With r²SCAN, we obtain for the (001) As2MgNi4 surface (space group P4_2/mnm) (9.1 Å film) an E_surf of 1.51 J/m^2. Calculations on a neutral vacancy on the Mn sublattice (V_Mn) (site 1 of 2) in Mn3Rb2Se4 (space group Ibam) (36-atom cell, from the pure elements) with r²SCAN (remark: not the ground state) yield a defect formation enthalpy ΔHf of 2.47 eV. With GGA-PBEsol, we obtain for the (11-20) surface of KZnP (space group P-6m2) (12.1 Å film) a calculated bandgap energy of 1.25 eV. With optB88-vdW, we obtain for Se on the Si site (Se_Si) (site 1 of 7) in 21R-CSi (3.57% Se) a calculated E_LUMO − E_HOMO of 0.000 eV. Calculations on the (001) CuGa5Pd6 surface (space group P2/m) (12.3 Å film) with r²SCAN yield an E_surf of 1.02 J/m^2. With HSE, we obtain for the (010) ordered Mg0.5Zn0.5S surface (space group Pnma) (7.3 Å film) a mean NN distance of 2.320 Å and a shortest nearest-neighbor distance of 2.244 Å. Calculations on Ag substituting for In in AuIn2 (space group Fm-3m) (1 in 16) with GGA-PBEsol yield a density of states N(E) averaged over approximately EF ± 0.4 eV of 0.341 states/eV per atom. With r²SCAN+D4, we obtain for Al on the Mg site (Al_Mg) (site 1 of 3) in As4CaMg5 (space group P-3m1) (1 in 35) a total magnetization of the cell of 1 μ_B and a highest spin magnetic moment among all atomic sites of 0.354 μ_B.